DFT results

HSE06 hybrid DFT gives Ti$_2$CdC MAX phase (r²SCAN geometry) a specific Sharvin conductance, (0001) plane of 0.185 ×10¹⁵ S/m², a specific Sharvin conductance, (10$\bar{1}$0) plane of 0.634 ×10¹⁵ S/m², a specific Sharvin conductance, (11$\bar{2}$0) plane of 0.615 ×10¹⁵ S/m² and a specific Sharvin conductance, (10$\bar{1}$1) plane of 0.625 ×10¹⁵ S/m².